First-principles data

LuSc3Ga2Al2O12 [R3] by DFT (PBEsol) (remark: doubtful: it includes the strain energy of another functional's geometry) => ΔE_mix vs. R3 Lu2GaAlO6 and R3 Sc2GaAlO6 2.096 meV per atom
LuScGaAlO6 [R3] by SevenNet-0 (machine-learned potential) (remark: doubtful: the cell and its end members may not have kept one structure) => ΔE_mix vs. R3 Lu2GaAlO6 and R3 Sc2GaAlO6 0.912 meV per atom